At the r²SCAN+rVV10 level, Nd5Sb3 (#193) shows a distance between the nearest neodymium and antimony atoms of 3.15 Å and a shortest Nd–Nd distance of 3.24 Å.
At the DFT-r2SCAN level, Mn3Ge (#59) shows a magnetic moment per atom of 0.66 μB per atom. Experimentally, Mn3Ge (D0_22, I4/mmm) has a saturation moment per atom of 0.23 μB (298 K, composition Mn3.4Ge).